{"formula": "clean Ru(0001) surface", "case": "reaction HfCp2Me2 → Hf(C5H5)2Me* + Me* (HfCp2Me2 = bis(cyclopentadienyl)dimethylhafnium), 1.01 nm² cell", "xc": "RPBE//r2SCAN+rVV10", "remark": "not checked against measurements", "reaction energy to the adsorbed products, relative to the separated reactants [eV]": 0.34}